Calculated properties

Calculations on orthorhombic MnGe4 (Fmmm) with PBEsol yield a density of 6.865 g/cm³, a mean distance to the nearest neighbour of 2.430 Å, a lattice constant a of 5.565 Å, a lattice constant b of 5.569 Å, a lattice constant c of 10.79 Å and a mean distance from the Ge site to its 8 nearest neighbours of 2.673 Å. With r2SCAN, we obtain for CaZrWO6 (P312) a density of 5.600 g/cm³, a lattice constant a of 5.348 Å and a lattice constant c of 4.922 Å. Calculations on tetragonal Ir3Ta (I4/mmm) with r2SCAN yield a density of 21.16 g/cm³, a mean distance to the nearest neighbour of 2.745 Å, a lattice constant a of 3.902 Å, a lattice constant c of 15.62 Å and a shortest distance from Ir to another atom of 2.743 Å. In the lab, Ir3Ta (Pm-3m) shows a density of 20.6 g/cm³ (approximate). With HSE06+D3, we obtain for monoclinic PtSn3S2Se6 (P2/m) a density of 6.133 g/cm³, a mean distance to the nearest neighbour of 2.576 Å, a lattice constant a of 6.459 Å, a lattice constant b of 3.729 Å, a lattice constant c of 12.25 Å and a β of the conventional cell of 91.12 °.